Computed values

Cd substituting for In in CuIn [P63/mmc] (1 in 12) was studied in DFT (r2SCAN) (remark: doubtful), where its substitution energy equals -0.03 eV.
Within optPBE-vdW, the Se_B defect in hexagonal Pt₃B [P6₃22] (1 in 6) (remark: doubtful) is found to have a substitution energy of 1.98 eV.
Within DFT (PBEsol), Fe substituting for Al (11-fold site) in delta-Al3Ni2 [P-3m1] (1 in 18) is found to have a substitution energy of 1.84 eV.
Within DFT (r2SCAN), the W_Cu defect in stannite-type Cu₂CdSnSe₄ (1 in 8) is found to have a substitution energy of 3.38 eV.